{"compound": "bare Ru(0001)", "system": "reaction Co(CO)3(NO) → Co(CO)3* + NO*, 1.01 nm² cell", "method": "r2SCAN+rVV10", "remark": "the saddle may be that of another motion", "Bader partial charge on the reacting Ru atom in the transition-state structure [e]": 0.17, "Bader partial charge on the reacting Co atom in the transition-state structure [e]": 0.55, "Bader partial charge on the reacting N atom in the transition-state structure [e]": -0.33}
{"compound": "Ru(0001) surface covered by disordered RuO2 with 3.8 OH/nm² (Ru native-oxide model)", "system": "reaction HfCpCl3 → Hf(C5H5)Cl2* + Cl* (HfCpCl3 = trichloro(cyclopentadienyl)hafnium), simulation cell cross-section 1.57 nm²", "method": "r2SCAN+rVV10", "remark": "an unconfirmed saddle; one patch of a glass that a learned potential made", "Bader partial charge on the reacting Ru atom in the transition-state structure [e]": 1.33, "Bader partial charge on the reacting O atom in the transition-state structure [e]": -1.16, "Bader partial charge on the reacting Hf atom in the transition-state structure [e]": 2.43, "Bader partial charge on the reacting Cl atom in the transition-state structure [e]": -0.62}